Calculated properties

When La₄AlIn₃O₄ (space group I4mm, #107) is calculated with MACE-MPA-0 (machine-learned potential), the speed of sound (shear waves, polycrystal) is 1.847 km s⁻¹ and the Debye temperature from elastic constants is 215.5 K. When Y2PtAl (space group P4/mmm) is calculated with MACE-MPA-0 (machine-learned potential), the volume per atom is 22.7 Å3/atom. When Mg₃Y₂LuIr₂Au (space group Amm2, #38) is calculated with PET-MAD-S 1.6 (machine-learned potential), the E_f is -0.73 eV/atom. When RbLi₂YCl₆ (space group R3̄, #148) is calculated with HSE, the calculated min. direct gap is 6.856 eV and the directionally averaged hole effective mass (harmonic mean) is 1.601 mₑ.